Computed values

compound, space group, method, remark, energy of mixing from Y5Zn and Y5In in the P4/mmm structure [meV/atom]
Y10ZnIn, I4/mmm, TM, doubtful: it includes the strain energy of another functional's geometry, 11.31